Compound & Symmetry & Method & Elastic constant C33 [GPa] & Elastic constant C44 [GPa] & Poisson's ratio (Hill average) & Longitudinal speed of sound in a polycrystal [km/s] & Transverse speed of sound in a polycrystal [km/s] & Elastic Debye temperature [K] \\
\hline
tetragonal ordered AgBr₀.₅I₀.₅ & P4/mmm & r2SCAN meta-GGA & 68.52 & 9.14 & 0.377 & 2.954 & 1.312 & 147.8 \\